## Ca3Ir4Al7 intermetallic (C2/m, no. 12)
r²SCAN results
DOS(EF): 0.41 per eV per atom

## copper tin germanide (Cu5SnGe) (P4/mmm, no. 123)
r²SCAN results
DOS(EF): 0.28 per eV per atom